Calculated properties

formula	system	method	remark	shortest bond from adsorbate O to surface Ru [Å]
RuO4 adsorbed on Ru(0001), with a full layer of H in fcc hollows	coverage 0.99 per nm², intact	vdW-DF2	at best metastable, as a reacted form is lower in r2SCAN+rVV10	2.28